When Sc5Ag4Al [P4/mmm] (+0.75% biaxial strain in the (100) plane) is calculated with r²SCAN, the mean atomic volume is 19.9 A^3/atom. When PbNiBiF [P4/nmm, #129] (+0.75% axial strain in the [001] direction) is calculated with WC (remark: doubtful: the k-mesh, or the interpolation on it, may be too coarse), the DOS within ~0.2 eV of E$_F$ is 0.620 states/eV per atom. We ran PET-OMat-S (machine-learned potential) on PrPtPdAl [P6$_3$mc, #186] and found that its mean atomic volume is 20.6 A^3/atom. When W$_2$Ru$_7$Ir [P3m1, #156] is calculated with SevenNet-0 (machine-learned potential), the G$_H$ is 38.15 GPa, the VRH Young's modulus is 109.7 GPa, the stiffness matrix element C11 is 368.4 GPa, the stiffness matrix element C12 is 297.5 GPa, the stiffness matrix element C13 is 242.7 GPa and the stiffness matrix element C33 is 346.4 GPa.